{"formula": "MgFeBr4", "sg": "No. 2", "xc": "r²SCAN+U", "shear modulus G [GPa]": 8, "modulus of elasticity in tension [GPa]": 20}
{"formula": "FeGa", "sg": "No. 123", "xc": "r²SCAN", "maximum local magnetic moment [μB]": 2.60, "magnetisation μ_0M [T]": 0.00, "absolute DOS spin polarization at E_F [%]": 0.00, "FM stabilisation energy against the most favourable competing order [meV per magnetic atom]": -158}
{"formula": "Ca2InPN4", "sg": "No. 31", "xc": "r²SCAN", "atomic volume [A^3/atom]": 14.3}
{"formula": "LuScN2", "sg": "No. 166", "xc": "r²SCAN", "incompressibility [GPa]": 198}
{"formula": "DyAuIn2", "sg": "No. 139", "xc": "r²SCAN", "calculated density [g/cm^3]": 10.73, "signed distance to the hull of all other phases (positive above) [meV per atom]": 28, "total density of states (TDOS) at E_F [per eV per atom]": 0.33}
{"formula": "Na2Zr(OH)6", "sg": "No. 148", "xc": "r²SCAN+rVV10", "atomic volume [A^3/atom]": 9.5}
{"formula": "columbite MgNb2O6", "xc": "r²SCAN", "BTE-calculated LTC along the a axis at room temperature using r2SCAN [W/(m·K)]": 5.24, "r2SCAN lattice thermal conductivity κ_L in the b direction at room temperature from the phonon Boltzmann equation [W/(m·K)]": 4.95, "lattice thermal conductivity κ_L in the c direction at room temperature from the phonon BTE with the r2SCAN functional [W/(m·K)]": 8.18, "phonon mean free path at which the normalized cumulative κ_L reaches 0.5 (BTE with r2SCAN, T = 300 K) [nm]": 36.5, "isotopically pure average lattice thermal conductivity at room temperature (r2SCAN, BTE) [W/(m·K)]": 6.17, "4-phonon to total scattering rate ratio for heat-carrying modes (phonon BTE, r2SCAN, 300 K) [%]": 3.4}
{"formula": "Mn5Ge", "sg": "Cmmm", "xc": "r²SCAN", "shear modulus G [GPa]": 51, "modulus of elasticity in tension [GPa]": 123}
{"formula": "La3Mg7In4", "sg": "No. 12", "case": "(20-1) facet", "xc": "r²SCAN+rVV10", "specific surface energy [J/m2]": 1.01}
{"formula": "DyCuOSe", "sg": "No. 129", "xc": "r²SCAN+rVV10", "calculated density [g/cm^3]": 8.33, "signed distance to the hull of all other phases (positive above) [meV per atom]": 3}
{"formula": "YHf3N4", "sg": "Cmmm", "case": "spin-orbit: if heavy", "xc": "the Boltzmann equation for a metal (r²SCAN, scaled by Ziman's formula, with PBEsol's spin-orbit correction)", "phonon contribution to the resistivity at 77 K from Ziman's formula with the r2SCAN functional and any spin-orbit coupling (SOC) correction [μΩ cm]": 1.99}
{"formula": "MoSn2", "sg": "P6222", "xc": "r²SCAN", "incompressibility [GPa]": 126}
{"formula": "LiMgPdSn-type TiFeCoAl", "xc": "HSE06", "theoretical E_g [eV]": 1.45}
{"formula": "Sr2Ni3Si2", "sg": "No. 51", "xc": "r²SCAN", "net spin moment [μ_B/atom]": 0.00}
{"formula": "BeHgGe2As4", "sg": "No. 82", "xc": "r²SCAN", "atomic volume [A^3/atom]": 22.4}
{"formula": "tetragonal Mo5Si3", "sg": "I4/mcm", "case": "(112) surface", "xc": "r²SCAN", "specific surface energy [J/m2]": 2.55}
{"formula": "Ca3SnN3", "sg": "No. 148", "case": "temperature: 300", "xc": "PBEsol", "phonon thermal conductivity κ_ph in the best heat-conducting direction at room temperature (Boltzmann transport, PBEsol functional) [W/(m·K)]": 4.44, "average lattice thermal conductivity of the isotopically pure crystal at room temperature (BTE, PBEsol) [W/(m·K)]": 4.09, "relative contribution of four-phonon processes to the scattering of heat-carrying modes at room temperature, from the Boltzmann transport equation with the PBEsol functional [%]": 6.5, "PBEsol BTE phonon MFP at 50% thermal conductivity accumulation at room temperature [nm]": 58.4, "a-axis lattice thermal conductivity at room temperature (BTE, PBEsol) [W/(m·K)]": 4.44, "BTE-calculated LTC parallel to the b axis at room temperature using the PBEsol functional [W/(m·K)]": 4.44}
{"formula": "YRhGa3Ge", "sg": "No. 139", "case": "(105) facet", "xc": "r²SCAN", "remark": "perhaps lowered by a distortion", "specific surface energy [J/m2]": 0.76}
{"formula": "MgS", "sg": "F-43m", "xc": "G₀W₀@r²SCAN", "G0W0 Fermi surface complexity factor for holes": 2.6, "single-shot GW effective mass of holes in the lightest direction [m_0]": 1.76, "G0W0 hole effective mass along the heaviest direction [m_0]": 1.76, "assured G₀W₀ valence-band complexity factor": 2.4, "assured DOS mass m_d* for holes from G₀W₀ [m_0]": 2.96}
{"formula": "Na3AlP2", "sg": "No. 72", "case": "bands: r2scan, direction: fastest, kelvin: 300, field: 100, length: 50", "xc": "Monte Carlo on r²SCAN's valleys", "remark": "with couplings borrowed from higher states", "Monte Carlo electron mobility along the field [cm² V⁻¹ s⁻¹]": 53}
{"formula": "GaCrF6", "sg": "No. 148", "xc": "r²SCAN+U", "calculated density [g/cm^3]": 4.21, "signed distance to the hull of all other phases (positive above) [meV per atom]": 1}
{"formula": "YAgCr2O8", "sg": "No. 82", "xc": "r²SCAN", "shear modulus G [GPa]": 40, "modulus of elasticity in tension [GPa]": 107}
{"formula": "ZrMoN", "sg": "P-62m", "xc": "r²SCAN", "atomic volume [A^3/atom]": 13.0}
{"formula": "Li2NiMn(PO4)2", "sg": "No. 11", "xc": "r²SCAN+U", "calculated density [g/cm^3]": 3.66, "signed distance to the hull of all other phases (positive above) [meV per atom]": 4}